Computed values

HSE06+D3 run on BiSbSe₃ in R3m finished: heat of formation = -0.34 eV atom⁻¹
hybrid DFT (HSE06) run on YSbSe3 in Pnma finished: calculated Eg^dir = 1.43 eV
a hydrogen-like model (on r²SCAN's band mass) run on skutterudite CoAs3 in Im-3, interstitial H (remark: a hydrogen-like estimate) finished: deepest defect transition level, from the nearer of the VBM and CBM = 0.00 eV, defect acceptor level above the valence band edge = 0.00 eV
DFT (r2SCAN) run on NaMoO2(AsO4) in Pna21 finished: self-trapped hole (STH) level above Ev = 2.17 eV, stabilisation energy of the self-trapped hole relative to the delocalised hole = 0.862 eV